PET-OMat-S+D3(BJ) (machine-learned potential) run on BaSr3SbBr5 in Imm2 finished: Voigt–Reuss–Hill shear modulus = 12.52 GPa, polycrystalline Young's modulus (Hill) = 32.07 GPa, max. Γ phonon freq. (computed cell) = 149.3 cm^-1, Poisson's ratio (Voigt–Reuss–Hill average) = 0.281, polycrystalline longitudinal sound velocity = 3.143 km s⁻¹, transverse acoustic velocity v_T in polycrystalline form = 1.735 km s⁻¹
optPBE-vdW run on trigonal CdZn₃Se₃Te in #156 finished: Voigt–Reuss–Hill shear modulus = 18.53 GPa, polycrystalline Young's modulus (Hill) = 49.09 GPa, stiffness matrix element C11 = 70.09 GPa, stiffness matrix element C12 = 35.55 GPa, stiffness matrix element C13 = 28.80 GPa, stiffness matrix element C33 = 95.52 GPa
GGA-PBEsol run on rhombohedral In₅NP₄ in #160 finished: Voigt–Reuss–Hill shear modulus = 30.90 GPa, polycrystalline Young's modulus (Hill) = 81.11 GPa, stiffness matrix element C11 = 116.4 GPa, stiffness matrix element C12 = 50.73 GPa, stiffness matrix element C13 = 44.43 GPa, stiffness matrix element C33 = 138.2 GPa
PET-OMAD-S (machine-learned potential) run on cubic MgYScIn in #216 finished: Voigt–Reuss–Hill shear modulus = 23.04 GPa, polycrystalline Young's modulus (Hill) = 60.62 GPa, stiffness matrix element C11 = 62.09 GPa, stiffness matrix element C12 = 51.13 GPa, stiffness matrix element C44 = 53.37 GPa, Poisson's ratio (Voigt–Reuss–Hill average) = 0.316
SevenNet-l3i5 (machine-learned potential) run on InAsO4 in I41/a finished: Voigt–Reuss–Hill shear modulus = 42.09 GPa, polycrystalline Young's modulus (Hill) = 114.7 GPa, stiffness matrix element C11 = 270.3 GPa, stiffness matrix element C12 = 132.7 GPa, stiffness matrix element C13 = 98.12 GPa, stiffness matrix element C33 = 141.9 GPa
SevenNet-0 (machine-learned potential) run on rhombohedral In₂Al₃As₂Sb₃ in #160 finished: Voigt–Reuss–Hill shear modulus = 16.92 GPa, polycrystalline Young's modulus (Hill) = 45.26 GPa, stiffness matrix element C11 = 69.90 GPa, stiffness matrix element C12 = 35.25 GPa, stiffness matrix element C13 = 33.35 GPa, stiffness matrix element C33 = 72.92 GPa
GGA-PBEsol run on cubic Mg₃AsCl₃ in #221 finished: Voigt–Reuss–Hill shear modulus = 34.80 GPa, polycrystalline Young's modulus (Hill) = 85.67 GPa, stiffness matrix element C11 = 105.8 GPa, stiffness matrix element C12 = 26.69 GPa, stiffness matrix element C44 = 31.95 GPa
GGA-PBEsol run on triclinic ordered Ag₂Te₀.₇₅Se₀.₂₅ in #1 finished: Voigt–Reuss–Hill shear modulus = 11.63 GPa, polycrystalline Young's modulus (Hill) = 32.86 GPa, max. Γ phonon freq. (computed cell) = 178.3 cm^-1, mixing enthalpy with respect to P212121 Ag₂Te and P212121 Ag₂Se = 5.873 meV/atom, Poisson's ratio (Voigt–Reuss–Hill average) = 0.413, polycrystalline longitudinal sound velocity = 3.029 km s⁻¹
PET-OMat-S (machine-learned potential) run on TaCoSi in F-43m finished: Voigt–Reuss–Hill shear modulus = 97.11 GPa, polycrystalline Young's modulus (Hill) = 249.4 GPa, stiffness matrix element C11 = 329.5 GPa, stiffness matrix element C12 = 123.8 GPa, stiffness matrix element C44 = 93.46 GPa, Poisson's ratio (Voigt–Reuss–Hill average) = 0.284
PET-OMAD-S (machine-learned potential) run on cubic TiNbVW in #216 finished: Voigt–Reuss–Hill shear modulus = 29.10 GPa, polycrystalline Young's modulus (Hill) = 82.59 GPa, stiffness matrix element C11 = 219.5 GPa, stiffness matrix element C12 = 145.5 GPa, stiffness matrix element C44 = 24.77 GPa, Poisson's ratio (Voigt–Reuss–Hill average) = 0.419
SevenNet-0+D3(BJ) (machine-learned potential) run on triclinic GaBrI₂ in #2 finished: Voigt–Reuss–Hill shear modulus = 4.15 GPa, polycrystalline Young's modulus (Hill) = 10.87 GPa, Poisson's ratio (Voigt–Reuss–Hill average) = 0.308
PET-OMat-S (machine-learned potential) run on orthorhombic Cu₂ZnTiS₂Se₂ in #42 finished: Voigt–Reuss–Hill shear modulus = 18.72 GPa, polycrystalline Young's modulus (Hill) = 51.56 GPa, Poisson's ratio (Voigt–Reuss–Hill average) = 0.377, polycrystalline longitudinal sound velocity = 4.528 km s⁻¹, transverse acoustic velocity v_T in polycrystalline form = 2.014 km s⁻¹, Θ_D (elastic) = 246.1 K
MACE-MPA-0 (machine-learned potential) run on CuAg8 in I4/mmm finished: Voigt–Reuss–Hill shear modulus = 26.83 GPa, polycrystalline Young's modulus (Hill) = 72.87 GPa, stiffness matrix element C11 = 131.1 GPa, stiffness matrix element C12 = 48.75 GPa, stiffness matrix element C13 = 76.97 GPa, stiffness matrix element C33 = 103.1 GPa
MACE-MPA-0 (machine-learned potential) run on tetragonal HfZrGa in #129 finished: Voigt–Reuss–Hill shear modulus = 32.17 GPa, polycrystalline Young's modulus (Hill) = 86.03 GPa, stiffness matrix element C11 = 110.2 GPa, stiffness matrix element C12 = 93.75 GPa, stiffness matrix element C13 = 55.47 GPa, stiffness matrix element C33 = 164.0 GPa
PET-MAD-S 1.6 (machine-learned potential) run on tetragonal Pt₄Pb in #87 finished: Voigt–Reuss–Hill shear modulus = 28.74 GPa, polycrystalline Young's modulus (Hill) = 81.62 GPa, stiffness matrix element C11 = 205.5 GPa, stiffness matrix element C12 = 152.1 GPa, stiffness matrix element C13 = 153.5 GPa, stiffness matrix element C33 = 202.9 GPa
PET-OMAD-S (machine-learned potential) run on KNaSe in F-43m finished: Voigt–Reuss–Hill shear modulus = 6.87 GPa, polycrystalline Young's modulus (Hill) = 18.51 GPa, max. Γ phonon freq. (computed cell) = 176.7 cm^-1, mixing enthalpy with respect to Fm3̄m Na₂Se and Fm3̄m K₂Se = 43.04 meV/atom, Poisson's ratio (Voigt–Reuss–Hill average) = 0.347, polycrystalline longitudinal sound velocity = 3.453 km s⁻¹
PET-OMat-S (machine-learned potential) run on tetragonal SrLiBi in #109 finished: Voigt–Reuss–Hill shear modulus = 15.83 GPa, polycrystalline Young's modulus (Hill) = 39.89 GPa, stiffness matrix element C11 = 57.41 GPa, stiffness matrix element C12 = 12.01 GPa, stiffness matrix element C13 = 12.66 GPa, stiffness matrix element C33 = 59.61 GPa
SevenNet-0 (machine-learned potential) run on orthorhombic K₂Au₂SeS₃ in #38 finished: Voigt–Reuss–Hill shear modulus = 6.73 GPa, polycrystalline Young's modulus (Hill) = 17.75 GPa, max. Γ phonon freq. (computed cell) = 296.9 cm^-1, mixing enthalpy with respect to P4/mbm KAuSe₂ and P4/mbm KAuS₂ = -0.941 meV/atom, Poisson's ratio (Voigt–Reuss–Hill average) = 0.318, polycrystalline longitudinal sound velocity = 2.239 km s⁻¹
PET-OMat-S (machine-learned potential) run on CdSnAsSb in R3m finished: Voigt–Reuss–Hill shear modulus = 14.61 GPa, polycrystalline Young's modulus (Hill) = 38.72 GPa, stiffness matrix element C11 = 70.47 GPa, stiffness matrix element C12 = 32.42 GPa, stiffness matrix element C13 = 17.84 GPa, stiffness matrix element C33 = 59.71 GPa
PET-OMat-S (machine-learned potential) run on cubic TiTaMo₂ in #216 finished: Voigt–Reuss–Hill shear modulus = 32.52 GPa, polycrystalline Young's modulus (Hill) = 92.37 GPa, stiffness matrix element C11 = 253.0 GPa, stiffness matrix element C12 = 163.2 GPa, stiffness matrix element C44 = 26.14 GPa, Poisson's ratio (Voigt–Reuss–Hill average) = 0.420
GGA-PBEsol run on trigonal In₅GaAs₂Sb₄ in #156 finished: Voigt–Reuss–Hill shear modulus = 22.33 GPa, polycrystalline Young's modulus (Hill) = 57.73 GPa, stiffness matrix element C11 = 79.79 GPa, stiffness matrix element C12 = 30.49 GPa, stiffness matrix element C13 = 26.80 GPa, stiffness matrix element C33 = 90.54 GPa
r2SCAN meta-GGA run on monoclinic BaCa₃P₄As₄ in #8 finished: Voigt–Reuss–Hill shear modulus = 26.54 GPa, polycrystalline Young's modulus (Hill) = 67.69 GPa, max. Γ phonon freq. (computed cell) = 388.6 cm^-1, mixing enthalpy with respect to P21/m BaPAs and P21/m CaPAs = 33.76 meV/atom, Poisson's ratio (Voigt–Reuss–Hill average) = 0.275, polycrystalline longitudinal sound velocity = 4.625 km s⁻¹
SevenNet-l3i5 (machine-learned potential) run on rhombohedral CsMgZnBO₃Br₂ in #146 finished: Voigt–Reuss–Hill shear modulus = 10.52 GPa, polycrystalline Young's modulus (Hill) = 27.70 GPa, stiffness matrix element C11 = 66.14 GPa, stiffness matrix element C12 = 26.12 GPa, stiffness matrix element C13 = 13.75 GPa, stiffness matrix element C33 = 23.26 GPa
MACE-MPA-0 (machine-learned potential) run on monoclinic Ba₂Bi₂O₂Se₃ in #12 finished: Voigt–Reuss–Hill shear modulus = 19.56 GPa, polycrystalline Young's modulus (Hill) = 49.80 GPa, Poisson's ratio (Voigt–Reuss–Hill average) = 0.273, polycrystalline longitudinal sound velocity = 3.126 km s⁻¹, transverse acoustic velocity v_T in polycrystalline form = 1.747 km s⁻¹, Θ_D (elastic) = 191.4 K